DFT results

| crystal | case | method | remark | thermochemical threshold energy at 0 K [eV] |
|---|---|---|---|---|
| gas-phase dissociative ionization e⁻ + Ta(NEt)I3 → Ta(NEt)I2 + I⁺ + 2 e⁻ | - | ωB97M-V//ωB97X-D3(BJ) | not checked against measurements; includes a large, rough spin-orbit shift | 13.65 |
| gas-phase dissociative electron attachment e⁻ + Mg(OEt) → Mg + OEt⁻ | - | CCSD(T)//ωB97X-D3(BJ) | not checked against measurements | 0.91 |
| dissociative attachment process e + CrOBr → O + CrBr⁻ in the gas phase | - | B2GP-PLYP-D3(BJ)//ωB97X-D3(BJ) | not checked against measurements; spin-contaminated; a ground state's spin is unsure | 3.30 |
| gas-phase ion-pair formation e⁻ + TiCp2Me → TiCp2⁺ + CH3⁻ + e⁻ | - | ωB97M-V//ωB97X-D3(BJ) | not checked against measurements | 7.87 |
| gas-phase ion-pair formation e⁻ + SiMe3(OAc) → SiMe3⁺ + OAc⁻ + e⁻ | - | B2GP-PLYP-D3(BJ)//ωB97X-D3(BJ) | not checked against measurements | 8.24 |
| the gas-phase dissociative electron attachment e⁻ + SiH3(OH) → SiH3⁻ + OH | - | r²SCAN-D4//ωB97X-D3(BJ) | not checked against measurements | 3.71 |
| EI fragmentation HfCl(NH$_{3}$) + e⁻ → [NH$_{3}$]⁺ + HfCl + 2e⁻ (gas phase) | - | CCSD(T)//ωB97X-D3(BJ) | not checked against measurements | 11.19 |
| the gas-phase dissociative ionization e⁻ + Si(OH)(OEt)2 → Si(OH)(OEt)⁺ + OEt + 2 e⁻ | - | r²SCAN-D4//ωB97X-D3(BJ) | not checked against measurements; a structure keeps a stray imaginary mode | 11.23 |
| the gas-phase ion-pair formation e⁻ + InH2(OiPr) → InH(OiPr)⁺ + H⁻ + e⁻ | - | ωB97M-V//ωB97X-D3(BJ) | not checked against measurements | 8.90 |
| dissociative attachment process e + GeH$_{2}$(CF$_{3}$) → H + GeH(CF$_{3}$)⁻ in the gas phase | - | CCSD(T)//ωB97X-D3(BJ) | not checked against measurements | 0.58 |
| gas-phase reaction e + AlHBr$_{2}$ → AlBr$_{2}$ + H⁺ + 2e | - | B2GP-PLYP-D3(BJ)//ωB97X-D3(BJ) | not checked against measurements | 16.96 |
| dissociative attachment process e + CFCl$_{2}$I → F + CCl$_{2}$I⁻ in the gas phase | - | B2GP-PLYP-D3(BJ)//ωB97X-D3(BJ) | not checked against measurements | 2.19 |
| gas-phase reaction e + HfFCl$_{3}$ → HfFCl$_{2}$ + Cl⁺ + 2e | - | B2GP-PLYP-D3(BJ)//ωB97X-D3(BJ) | not checked against measurements | 18.15 |
| gas-phase dissociative ionization e⁻ + LaEtCl2 → LaEtCl⁺ + Cl + 2 e⁻ | - | PBE0-D3(BJ)//ωB97X-D3(BJ) | not checked against measurements | 10.58 |
| gas-phase dissociative ionization e⁻ + Al(vinyl)Cl2 → Al(vinyl)Cl + Cl⁺ + 2 e⁻ | - | PBE0-D3(BJ)//ωB97X-D3(BJ) | not checked against measurements | 17.96 |
| the gas-phase dissociative ionization e⁻ + SF6 → SF5 + F⁺ + 2 e⁻ | - | PBE0-D3(BJ)//ωB97X-D3(BJ) | not checked against measurements | 21.59 |
| the gas-phase dissociative electron attachment e⁻ + SiMe2(OSiH3) → SiMe2 + SiH3O⁻ | - | PBE0-D3(BJ)//ωB97X-D3(BJ) | not checked against measurements | 1.51 |
| gas-phase dissociative ionization e⁻ + CF3C≡CH → CF3CC⁺ (rearranged) + H + 2 e⁻ | parent molecule: 3,3,3-trifluoropropyne | ωB97M-V//ωB97X-D3(BJ) | - | 15.66 |
| gas-phase dissociative electron attachment e⁻ + Ni(CO)3(SMe2) → Ni(CO)3⁻ + Me2S | - | ωB97M-V//ωB97X-D3(BJ) | not checked against measurements | -0.15 |
| gas-phase reaction e + GaCl(OH) → Ga(OH) + Cl⁺ + 2e | - | PBE0-D3(BJ)//ωB97X-D3(BJ) | not checked against measurements | 15.20 |
| dissociative electron attachment to gas-phase RuCl2(OH) producing RuCl2⁻ and OH | - | ωB97M-V//ωB97X-D3(BJ) | not checked against measurements; a ground state's spin is unsure | -0.34 |
| electron-impact ion-pair formation from gas-phase IrO(OH)$_{2}$ yielding IrO(OH)⁺ and OH⁻ | - | r²SCAN-D4//ωB97X-D3(BJ) | not checked against measurements | 11.29 |
| dissociative electron capture by MoCl(OH) in the gas phase giving MoCl + OH⁻ | - | r²SCAN-D4//ωB97X-D3(BJ) | not checked against measurements | 2.39 |
| ion-pair dissociation of gaseous TeF into Te⁺ and F⁻ by electron impact | - | PBE0-D3(BJ)//ωB97X-D3(BJ) | not checked against measurements | 9.20 |
| dissociative electron attachment to gas-phase CH$_{2}$(SiH$_{3}$)$_{2}$ producing CH$_{2}$SiH$_{3}$⁻ and SiH$_{3}$ | parent molecule: 1,3-disilapropane | ωB97M-V//ωB97X-D3(BJ) | not checked against measurements | 2.75 |
| gas-phase reaction e + MoClI → MoI + Cl⁺ + 2e | - | PBE0-D3(BJ)//ωB97X-D3(BJ) | not checked against measurements | 16.78 |
| gas-phase dissociative electron attachment e⁻ + Te(NMe2)(OH) → Te(NMe2) + OH⁻ | - | r²SCAN-D4//ωB97X-D3(BJ) | not checked against measurements | 0.98 |
| gas-phase dissociative electron attachment e⁻ + SnCl(NMe2) → Sn(NMe2)⁻ + Cl | - | ωB97M-V//ωB97X-D3(BJ) | not checked against measurements | 3.51 |
| EI fragmentation MoBr$_{2}$(CO) + e⁻ → [CO]⁺ + MoBr$_{2}$ + 2e⁻ (gas phase) | - | B2GP-PLYP-D3(BJ)//ωB97X-D3(BJ) | not checked against measurements | 15.15 |
| gas-phase dissociative ionization e⁻ + SnCl2(SMe2) → SnCl(SMe2)⁺ + Cl + 2 e⁻ | - | PBE0-D3(BJ)//ωB97X-D3(BJ) | not checked against measurements | 10.18 |
| gas-phase dissociative electron attachment e⁻ + GeMe3(SiH3) → GeMe2(SiH3) + CH3⁻ | - | PBE0-D3(BJ)//ωB97X-D3(BJ) | not checked against measurements | 3.27 |
| dissociative electron capture by Ga(OAc)$_{3}$ in the gas phase giving Ga(OAc)$_{2}$ + OAc⁻ | - | r²SCAN-D4//ωB97X-D3(BJ) | not checked against measurements | 1.38 |